## SrS3 (100) (Aea2), 16.9 Å slab
PBEsol results
specific surface energy: 0.32 J/m^2

## BaPdCl4 (Pbcn), Cu substituting for Pd, 1 in 4
TASK results
total spin moment ms of the cell: 1.015 μ_B
maximum site-projected spin moment: 0.549 μ_B

## Sc4C3 (I-43d)
PBEsol results
optical transition energy (median): 2.499 eV

## HfCoNi4 (F-43m)
HSEsol results
N(E) within ~0.4 eV of EF: 0.372 states/eV per atom
spin polarization P close to the Fermi level: -27.11 %
maximum site-projected spin moment: 1.898 μ_B

## ZrSnS3Se (C2/m), Sb_Sn (next to 4 S and 2 Se), 1 of 4 replaced
LDA results
remark: doubtful: it includes the strain energy of another functional's geometry
substitutional energy: 0.46 eV

## Ti6MoCo5 (010) (Cmmm), 18.8 Å slab
HSE06 results
remark: doubtful: it includes the strain energy of another functional's geometry
specific surface energy: 1.98 J/m^2

## Ta2CrMn3 (R-3m), Mo_Ta, 1 of 8 replaced
PBEsol+DMFT results
highest long-lived on-site d-electron moment in the paramagnetic (PM) phase: 0.922 μ_B
largest instantaneous d-shell magnetic moment: 2.220 μ_B

## MgZn2S3 (100) (I-4m2), 7.7 Å slab
HSE06@PBE results
E_vac − E_CBM: 3.18 eV

## NiGaSi2O6 (R3)
r²SCAN+rVV10 results
remark: doubtful: it includes the strain energy of another functional's geometry
E_form: -2.21 eV/atom

## Zr4AuGaN2 (11-20) (P-6m2), 6.5 Å slab
r2SCAN results
N(E) within ~0.2 eV of EF: 0.630 states/eV per atom

## CaPd2Au10 (P-1)
r2SCAN results
a-axis lattice constant: 5.633 Å
lattice parameter b: 7.093 Å
c-axis lattice parameter: 7.196 Å

## Sc2CuS (110) (Cmcm), 10.5 Å slab
r²SCAN+D3(BJ)-ATM results
N(E) within ~0.2 eV of EF: 0.662 states/eV per atom